| Crystal | Case | Functional | Remark | Log10 of the uptake rate on Mo(110) over that on Si3N4 (250 °C) | Log10 of the uptake rate on Mo(110) over that on Si3N4 (400 °C) | Log10 of the uptake rate on Mo(110) over that on Si3N4 (550 °C) |
|---|---|---|---|---|---|---|
| bare Mo(110) versus amorphous Si3N4 with surface densities of 4.3 nm⁻² NH2 and 4.3 nm⁻² NH | initial uptake of MoOF4 after the inhibitor bis(dimethylamino)dimethylsilane (100 Pa; a full layer wherever it stays), precursor pressure of 10 Pa | transition-state theory on rev-vdW-DF2//r2SCAN+rVV10 (no better than guessing on published processes) | this method missed its lab check on sticking probabilities; first steps on ideal surfaces, not a film's selectivity; one patch of a glass that a learned potential made; the slab has a lower form; this approach missed its lab check on selectivity; uptake on Mo(110) is rough | 0.0 | 0.1 | 0.2 |